Computed values

free monolayer of h-BN, one impact of a neutral 25 eV H atom, incident along the normal, aimed at a point 0.1 Å from the highest B atom, on a line that passes 0.10 Å from B at the top and 1.38 Å from N at the top, slab at 0 K, depths below the host's highest atom, negative above it
functional: r²SCAN molecular dynamics
remark: one trajectory, not a mean
gain in potential energy (at 0.1 fs): -0.04 eV
gain in potential energy (at 1 fs): -0.01 eV
gain in potential energy (at 2 fs): 0.24 eV
gain in potential energy (at 2.9 fs): 2.92 eV
gain in potential energy (at 3.8 fs): 22.78 eV
gain in potential energy (at 4.6 fs): 4.91 eV

zinc-blende ZnS(110), with one H2S for each top Zn, a third of them split into SH and H, recoil ejection of Zn(SH) from the surface, individual trajectory after a 10.83 eV surface-normal kick toward the vacuum on Zn(SH) as a whole, linked to the slab by 3 Zn–S bonds, its Zn located 2.71 Å below the uppermost atom, 1.22 nm² cell at 0 K
functional: r²SCAN molecular dynamics
gain in potential energy (at 275.52 fs): 7.92 eV

Si–H- and NH-bearing β-Si3N4(0001) (6.0 and 6.0 per nm² respectively), one impact of a neutral 50 eV Ar atom, incidence along the surface normal, impact parameter 0.10 Å with respect to H at height 0.6 Å and 0.53 Å with respect to N at depth 0.2 Å, surface temperature 0 K, depth counted downward from the top host atom
functional: r²SCAN molecular dynamics
remark: one trajectory, not a mean
gain in potential energy (at 24.1 fs): 16.87 eV
gain in potential energy (at 31.8 fs): 18.93 eV
gain in potential energy (at 97.2 fs): 28.02 eV
gain in potential energy (at 151.9 fs): 21.81 eV
gain in potential energy (at 185.1 fs): 20.81 eV
gain in potential energy (at 232.1 fs): 18.93 eV

ruthenium (0001) (clean starting surface, added oxygen coverage 7.9 nm⁻²), recoil ejection of O from the surface, one trajectory with 5.819 eV imparted along the outward normal to the topmost atom, O, held to the surface by 3 O-Ru bonds, 0.76 nm² surface cell at 0 K
functional: r²SCAN molecular dynamics
gain in potential energy (at 6.74 fs): 1.59 eV
gain in potential energy (at 15.64 fs): 3.87 eV
gain in potential energy (at 29.13 fs): 4.73 eV
gain in potential energy (at 43.7 fs): 5.03 eV
gain in potential energy (at 67.7 fs): 5.36 eV

a-SiO2, 2.1 –OSiMe3 + 2.1 –OH per nm², one impact of a neutral 25 eV Ar atom, normal incidence, aimed 0.1 Å from the highest Si atom, on a line passing 1.55 Å from H 1.8 Å above the top and 1.67 Å from H 1.9 Å above the top, slab at 0 K, depth measured below the host's highest atom, negative above it
functional: r²SCAN molecular dynamics
remark: the total energy wasn't well conserved; one trajectory, not a mean; a learned potential made the glass
gain in potential energy (at 1.2 fs): 0.00 eV
gain in potential energy (at 7.1 fs): 0.13 eV
gain in potential energy (at 13 fs): 0.95 eV
gain in potential energy (at 19 fs): 3.12 eV
gain in potential energy (at 26.7 fs): 8.96 eV
gain in potential energy (at 31.1 fs): 13.45 eV

pristine TiN(100) after an uptake of 2.8 F atoms nm⁻², recoil ejection of TiF from the surface, individual trajectory after a 8.526 eV surface-normal kick toward the vacuum on TiF as a whole, linked to the slab by 5 Ti–N bonds, its Ti located 1.82 Å below the uppermost atom, 0.71 nm² cell at 0 K
functional: r²SCAN molecular dynamics
gain in potential energy (at 10.35 fs): 0.71 eV
gain in potential energy (at 22.29 fs): 2.44 eV
gain in potential energy (at 35.94 fs): 4.58 eV
gain in potential energy (at 55.16 fs): 5.71 eV
gain in potential energy (at 77.61 fs): 6.97 eV
gain in potential energy (at 111.3 fs): 7.36 eV

rearranged form of amorphous InGaZnO4 with OH, then modified (added HCl: 1.7 per nm²), recoil ejection of GaCl from the surface, kick along the outward normal to the group GaCl as a whole, which has 3 Ga-O bonds to the surface and whose Ga lies 1.71 Å below the highest atom, 1.16 nm² cell at 0 K, one trajectory after a recoil of 9.045 eV
functional: r²SCAN molecular dynamics
remark: may be off, as the trajectory didn't conserve energy well; a learned potential made the glass
gain in potential energy (at 181.3 fs): 6.44 eV
gain in potential energy (at 238.68 fs): 6.54 eV
gain in potential energy (at 339.18 fs): 6.41 eV
gain in potential energy (at 442.68 fs): 6.64 eV

H-terminated Si0.5Ge0.5(100)-(2×1) (one H per dimer atom) after addition of 2.4 HF per nm², recoil ejection of SiH2 from the surface, individual trajectory after a 5.216 eV surface-normal kick toward the vacuum on SiH2 as a whole, linked to the slab by 2 Si–Ge bonds, its Si located 2.95 Å below the uppermost atom, 1.22 nm² cell at 0 K
functional: r²SCAN molecular dynamics
gain in potential energy (at 10.3 fs): 1.01 eV
gain in potential energy (at 20.8 fs): 2.52 eV
gain in potential energy (at 34.3 fs): 3.70 eV
gain in potential energy (at 55.3 fs): 4.27 eV
gain in potential energy (at 83.8 fs): 4.47 eV
gain in potential energy (at 115.3 fs): 4.48 eV

Si(111) with one Si-H bond per outermost atom, of which 7.8 per nm² are converted to Si-Br, recoil ejection of SiBr from the surface, 1.15 nm² cell, 0 K, one simulation of a 16.16 eV kick along the outward normal to the whole SiBr unit, which is anchored by 3 Si-Si bonds and whose Si sits 2.23 Å below the top atom
functional: r²SCAN molecular dynamics
gain in potential energy (at 81.03 fs): 8.33 eV
gain in potential energy (at 95.47 fs): 9.07 eV
gain in potential energy (at 110.36 fs): 9.12 eV

reconstructed clean m-ZrO2(001) surface, recoil ejection of O from the surface, 1.07 nm² slab at 0 K, O launched at 12.44 eV along the outward normal from 1.62 Å below the top atom, 3 bonds to substrate Zr, single run
functional: r²SCAN molecular dynamics
gain in potential energy (at 40.57 fs): 8.82 eV
gain in potential energy (at 50.78 fs): 9.70 eV
gain in potential energy (at 62.64 fs): 10.18 eV
gain in potential energy (at 78.47 fs): 10.57 eV
gain in potential energy (at 96.2 fs): 10.62 eV

W(100) without adsorbates, one impact of a neutral 25 eV He atom, incidence ⊥ surface, top-layer W 0.55 Å off the incident axis, another W 1.49 Å off it at depth 1.5 Å, slab T = 0 K, depth from the top host atom (+ below, − above)
functional: r²SCAN molecular dynamics
remark: one trajectory, not a mean
gain in potential energy (at 13.1 fs): 1.84 eV
gain in potential energy (at 17.1 fs): 0.74 eV
gain in potential energy (at 22.9 fs): 0.54 eV
gain in potential energy (at 28.7 fs): 0.29 eV
gain in potential energy (at 32.5 fs): 0.32 eV
gain in potential energy (at 72.9 fs): 0.94 eV

molybdenum (110) (clean starting surface, added hydrogen coverage 4.8 nm⁻²), recoil ejection of MoH from the surface, MoH incl. shared ligands, outward surface-normal recoil of 7.958 eV (one trajectory), 10 Mo-Mo, 1 Mo-H, 2 H-Mo surface bonds, Mo 1.10 Å below the top atom, 0.84 nm² cell, 0 K
functional: r²SCAN molecular dynamics
gain in potential energy (at 13.99 fs): 0.96 eV
gain in potential energy (at 27.19 fs): 2.12 eV
gain in potential energy (at 44.79 fs): 3.40 eV
gain in potential energy (at 62.39 fs): 4.58 eV
gain in potential energy (at 84.39 fs): 5.71 eV
gain in potential energy (at 110.79 fs): 6.59 eV

GaN(0001) with 75% of a monolayer of Cl, counted per top Ga atom, recoil ejection of GaCl from the surface, one trajectory at a recoil energy of 8.724 eV, collective outward-normal kick to GaCl including bridging ligands, 3 Ga-N, 1 Ga-Cl and 1 Cl-Ga surface bonds, Ga 2.12 Å below the highest atom, 1.05 nm² cell, 0 K
functional: r²SCAN molecular dynamics
remark: may be off, as the trajectory didn't conserve energy well
gain in potential energy (at 14.48 fs): 1.43 eV
gain in potential energy (at 30.21 fs): 3.56 eV
gain in potential energy (at 49.86 fs): 4.61 eV
gain in potential energy (at 75.12 fs): 6.20 eV
gain in potential energy (at 106 fs): 6.47 eV
gain in potential energy (at 148.1 fs): 6.54 eV

aluminum (111) (clean starting surface, added fluorine coverage 29.0 nm⁻²), recoil ejection of F from the surface, one trajectory with 10.41 eV imparted along the outward normal to the topmost atom, F, held to the surface by 2 F-Al bonds, 0.83 nm² surface cell at 0 K
functional: r²SCAN molecular dynamics
remark: the fragment may still share charge with the slab where its flight was stopped
gain in potential energy (at 5.35 fs): 1.32 eV
gain in potential energy (at 11.3 fs): 3.43 eV
gain in potential energy (at 16.98 fs): 4.84 eV
gain in potential energy (at 24.87 fs): 6.00 eV
gain in potential energy (at 34.03 fs): 6.72 eV
gain in potential energy (at 42.61 fs): 7.07 eV

initially bare Ge(100), with buckled dimers (p(2×2)), then modified (added HF: 1.6 per nm²), recoil ejection of GeF from the surface, kick along the outward normal to the group GeF as a whole, which has 3 Ge-Ge bonds to the surface and whose Ge lies 1.68 Å below the highest atom, 1.28 nm² cell at 0 K, one trajectory after a recoil of 6.676 eV
functional: r²SCAN molecular dynamics
gain in potential energy (at 14.8 fs): 0.80 eV
gain in potential energy (at 29.8 fs): 2.18 eV
gain in potential energy (at 47.8 fs): 3.16 eV
gain in potential energy (at 67.3 fs): 3.58 eV
gain in potential energy (at 89.8 fs): 3.87 eV
gain in potential energy (at 115.3 fs): 4.29 eV

α-Al2O3(0001) fluorinated with 5.1 nm⁻² terminal F and 5.1 nm⁻² bridging F, recoil ejection of AlF from the surface, 33.07 eV recoil along the outward surface normal applied to AlF as a unit, bridging ligands included, 5 Al-O and 2 F-Al surface bonds, Al 3.24 Å beneath the topmost atom, 1.37 nm² supercell, T = 0 K, single MD trajectory
functional: r²SCAN molecular dynamics
gain in potential energy (at 124.87 fs): 20.95 eV
gain in potential energy (at 152.17 fs): 22.78 eV

clean amorphous HfO2 after replacing O with 2 Br at 2.5 nm⁻², recoil ejection of Hf from the surface, kick along the outward normal to Hf, 3 Hf-O and 4 Hf-Br bonds to the surface, 1.62 Å below the highest atom, 1.19 nm² cell at 0 K, one trajectory at 12.24 eV recoil
functional: r²SCAN molecular dynamics
remark: may be off, as the trajectory didn't conserve energy well; a learned potential made the glass
gain in potential energy (at 335.92 fs): 8.86 eV
gain in potential energy (at 434.92 fs): 9.66 eV
gain in potential energy (at 710.91 fs): 8.07 eV
gain in potential energy (at 848.9 fs): 8.82 eV

adsorbate-free ZnO(10-10) (wurtzite), recoil ejection of O from the surface, 1.34 nm² slab at 0 K, O launched at 8.016 eV along the outward normal from 0.99 Å below the top atom, 4 bonds to substrate Zn, single run
functional: r²SCAN molecular dynamics
gain in potential energy (at 57.2 fs): 6.47 eV
gain in potential energy (at 74.89 fs): 6.75 eV

monolayer MoS2 with 2.9 Cl per nm² added, recoil ejection of Cl from the surface, 1.40 nm² slab at 0 K, Cl launched at 4.789 eV along the outward normal from 4.29 Å below the top atom, 2 bonds to substrate Mo, single run
functional: r²SCAN molecular dynamics
gain in potential energy (at 125.3 fs): 3.61 eV
gain in potential energy (at 159.27 fs): 3.75 eV
gain in potential energy (at 193.25 fs): 3.70 eV
gain in potential energy (at 227.22 fs): 3.74 eV
gain in potential energy (at 265.44 fs): 3.85 eV
gain in potential energy (at 307.9 fs): 3.94 eV

bare GaP(110), recoil ejection of Ga from the surface, kick along the outward normal to the Ga atom, which has 3 Ga-P bonds to the surface and lies 0.60 Å below the highest atom, 1.25 nm² cell at 0 K, one trajectory after a recoil of 7.103 eV
functional: r²SCAN molecular dynamics
gain in potential energy (at 109.97 fs): 4.89 eV
gain in potential energy (at 134.38 fs): 5.31 eV
gain in potential energy (at 159.42 fs): 5.61 eV

bare rutile SnO2 (110) slab, recoil ejection of Sn from the surface, 1.29 nm² slab at 0 K, Sn launched at 16.08 eV along the outward normal from 1.59 Å below the top atom, 5 bonds to substrate O, single run
functional: r²SCAN molecular dynamics
gain in potential energy (at 89.61 fs): 10.74 eV
gain in potential energy (at 110.61 fs): 12.01 eV
gain in potential energy (at 134.61 fs): 12.65 eV

AlN(0001), with three F for every four top Al atoms, recoil ejection of AlF2 from the surface, kick along the outward normal to the group AlF2 as a whole with ligands that it shared with its neighbours, which has 3 Al-N and 2 F-Al bonds to the surface and whose Al lies 1.69 Å below the highest atom, 1.00 nm² cell at 0 K, one trajectory after a recoil of 18.94 eV
functional: r²SCAN molecular dynamics
gain in potential energy (at 78.32 fs): 11.89 eV
gain in potential energy (at 100.63 fs): 13.74 eV

Pt(111) without adsorbates, recoil ejection of Pt from the surface, outward impulse perpendicular to the surface on the uppermost Pt atom with 9 Pt–Pt bonds to the slab, recoil energy 7.781 eV, 0 K cell of area 0.80 nm², single simulation
functional: r²SCAN molecular dynamics
gain in potential energy (at 204.23 fs): 6.83 eV
gain in potential energy (at 270.23 fs): 6.96 eV

copper (111) (clean starting surface, added fluorine coverage 6.1 nm⁻²), recoil ejection of CuF from the surface, outward-normal kick to the whole CuF group incl. shared ligands, 9 Cu-Cu and 2 F-Cu bonds to the surface, Cu 1.44 Å below the highest atom, 0.66 nm² cell, 0 K, single trajectory at 5.356 eV recoil
functional: r²SCAN molecular dynamics
remark: may be off, as the trajectory didn't conserve energy well
gain in potential energy (at 15.46 fs): 0.68 eV
gain in potential energy (at 31.11 fs): 1.29 eV
gain in potential energy (at 47.9 fs): 2.17 eV
gain in potential energy (at 70.34 fs): 3.05 eV
gain in potential energy (at 93.23 fs): 3.56 eV
gain in potential energy (at 119.38 fs): 3.93 eV